Computed values

Within HSE06-D3(BJ)//r2SCAN+rVV10, the reaction As4(g) → As4* (adsorption of a growth species) on clean InAs (110) (1.57 nm² surface cell) (remark: not checked against measurements) is found to have an adsorption energy E_ads (negative if bound) of -1.22 eV.